{"compound": "HfGeSi2O8", "space_group": "Pm", "method": "r2SCAN meta-GGA", "calculated lowest direct bandgap [eV]": 2.573}
{"compound": "YNi2P2", "space_group": "Fddd", "method": "HSE06 hybrid DFT", "DOS near EF (about ±0.2 eV) [states/eV per atom]": 0.258}
{"compound": "Cs3LuF6", "space_group": "Fm-3m", "method": "PBE0", "calculated band gap [eV]": 8.32}
{"compound": "Au8AgSi2", "space_group": "C2/m", "method": "DFT (PBEsol)", "DOS near EF (about ±0.4 eV) [states/eV per atom]": 0.295}
{"compound": "Ru7Co", "space_group": "Fm-3m", "system": "under biaxial strain of +1.6% in the (001) plane, other dimensions fixed", "method": "GFN1-xTB (tight binding)", "strain energy [meV per atom]": 11.79, "average of the two in-plane principal stresses (tension taken as positive) [GPa]": 7.149}
{"compound": "Ga3AlNAs3", "space_group": "R3m", "method": "vdW-DF-cx", "remark": "doubtful: it includes the strain energy of another functional's geometry", "ΔHf [eV per atom]": -0.23}
{"compound": "CrMnPt6", "space_group": "P4/mmm", "method": "rMS-RPBEl", "ΔHf [eV per atom]": -0.41}
{"compound": "AsInS2", "space_group": "R3m", "method": "LAK", "volume [A^3/atom]": 25.4}
{"compound": "Ti3Co2RuSi3", "space_group": "Amm2", "method": "MS0", "remark": "doubtful: the average over energy may be far from the value at the Fermi level itself, and can even change the other way", "DOS near EF (about ±0.2 eV) [states/eV per atom]": 0.519}
{"compound": "chalcopyrite CuBSe2", "method": "HSE06 hybrid DFT", "calculated lowest direct bandgap [eV]": 2.414, "median energy of optical excitations [eV]": 6.306}
{"compound": "Ni5SnS2", "space_group": "I4/mmm", "method": "r²SCAN+rVV10", "DOS near EF (about ±0.2 eV) [states/eV per atom]": 0.651}
{"compound": "BiO2", "space_group": "P42/mnm", "system": "started as Imma", "method": "DFT (PBEsol)", "ΔHf [eV per atom]": -1.05}
{"compound": "Ge2Cu3ZnO6", "space_group": "P4mm", "method": "HSE06 hybrid DFT", "remark": "doubtful: it includes the strain energy of another functional's geometry", "ΔHf [eV per atom]": -0.71}
{"compound": "MnRu5Ga4", "space_group": "P4/mmm", "method": "PBEsol+DMFT", "maximum dynamically screened moment of a d shell in the paramagnetic state [μB]": 2.793, "maximum short-time (τ = 0) d-shell moment [μB]": 3.142}
{"compound": "Ir3Ge", "space_group": "Pm-3m", "method": "HSE06 hybrid DFT", "DOS near EF (about ±0.2 eV) [states/eV per atom]": 0.884, "mean Fermi speed [10⁵ m/s]": 2.703, "Voigt–Reuss–Hill shear modulus [GPa]": 97.71, "Young's modulus (Voigt–Reuss–Hill average) [GPa]": 265.5, "C11 [GPa]": 368.2, "C12 [GPa]": 285.4}
{"compound": "PdHg2Zn2", "space_group": "R-3m", "method": "HSE06 hybrid DFT", "calculated band gap [eV]": 0.00}
{"compound": "WPd4", "space_group": "I4/m", "method": "SevenNet-l3i5 (machine-learned potential)", "volume [A^3/atom]": 15.2}
{"compound": "Ni2SiGe", "space_group": "Fm-3m", "system": "at p = 4 GPa", "method": "r2SCAN meta-GGA", "frequency of the lowest Γ-point optical mode (negative values denote imaginary frequencies) [cm^-1]": 137.5}
{"compound": "HfZrIr2Co2In2", "space_group": "P-4m2", "system": "-1.6% equibiaxial strain in (001)", "method": "DFT (PBEsol)", "magnetic moment per atom [μB/atom]": 0.23}
{"compound": "Gd2S3-type Y2O3", "space_group": "Pnma", "method": "HSE06 hybrid DFT", "calculated lowest direct bandgap [eV]": 4.289, "expt.": "Y2O3 (Ia-3): band gap = 5.6 eV (approximate)"}
{"compound": "U2Zr", "space_group": "P6/mmm", "method": "r2SCAN meta-GGA", "ΔHf [eV per atom]": 0.12}
{"compound": "C6H4ClNO", "space_group": "P21", "method": "DD-PBE0", "calculated band gap [eV]": 2.69}
{"compound": "Ba3Bi2As4", "space_group": "C2/c", "method": "r2SCAN meta-GGA", "me* [m₀]": 0.67}
{"compound": "Sc2Co3Al", "space_group": "P63/mmc", "method": "HSE06 hybrid DFT", "remark": "without LO-TO splitting", "highest Γ-point phonon frequency [cm^-1]": 412}
{"compound": "Cs2GeClBr3", "space_group": "Immm", "system": "-2% biaxial strain in the (001) plane", "method": "HSE06 hybrid DFT", "distance from chlorine to the furthest atom in its first coordination sphere [angstrom]": 2.614, "strain along the (001) plane normal [%]": 1.042}
{"compound": "Pb2Cd3S4Se", "space_group": "R3m", "method": "DFT-LDA", "harmonic mean of the directional hole effective masses [m₀]": 0.383}
{"compound": "PtCu", "space_group": "Pm-3m", "method": "r²SCAN-L", "calculated band gap [eV]": 0.00}
{"compound": "C10H4F2O2S", "space_group": "Pnma", "system": "at p = 6 GPa", "method": "rVV10", "harmonic mean of the directional hole effective masses [m₀]": 2.047}
{"compound": "FeCo2Ni9", "space_group": "P4/mmm", "system": "at p = 4 GPa", "method": "MS-B86bl", "volume [A^3/atom]": 10.5}
{"compound": "Mo2CrMn", "space_group": "Fm-3m", "method": "HSE06 hybrid DFT", "DOS near EF (about ±0.2 eV) [states/eV per atom]": 0.576, "mean Fermi speed [10⁵ m/s]": 4.218, "Young's modulus (Voigt–Reuss–Hill average) [GPa]": 354.6, "C11 [GPa]": 482.0, "C12 [GPa]": 187.4, "C44 [GPa]": 130.7}
{"compound": "TiRh3", "space_group": "P63/mmc", "method": "RPA@r²SCAN", "ΔHf [eV per atom]": -0.61}
{"compound": "ZnAl2GeO6", "space_group": "P-3m1", "method": "r²SCAN+D3(BJ)", "volume [A^3/atom]": 10.5}